{"formula": "rhombohedral sodium aluminum tetrafluoride", "sg": "R-3m, No. 166", "xc": "r2SCAN meta-GGA", "formation energy per atom [eV per atom]": -3.55}